Calculations on La3InBr3 (Pm-3m) with r²SCAN+rVV10 yield an E_f of -1.5 eV atom⁻¹.

Calculations on KAuH2 (P4/mmm, no. 123) with r2SCAN meta-GGA yield an E_f of -0.3 eV atom⁻¹.

With r2SCAN meta-GGA, we obtain for PaCoSi3H (I4mm, no. 107) an E_f of -0.4 eV atom⁻¹.

Calculations on Ba2La2Bi3 (I213) with DFT (PBE) yield an E_f of -0.9 eV atom⁻¹.

With DFT (PBE), we obtain for Nb3B2 (P4/mbm, no. 127) an E_f of -0.7 eV atom⁻¹.

Calculations on LaNdThAl6 (P-6m2, no. 187) with r2SCAN meta-GGA yield an E_f of -0.5 eV atom⁻¹.

With r2SCAN meta-GGA, we obtain for BaLaAl6 (P4/nmm, no. 129) an E_f of -0.3 eV atom⁻¹.

Calculations on Na3NO4 (Pmn2_1, no. 31) with r2SCAN meta-GGA yield an E_f of -1.1 eV atom⁻¹.

Calculations on DyGa2Te2 (P-3m1, no. 164) with r2SCAN meta-GGA yield an E_f of -0.8 eV atom⁻¹.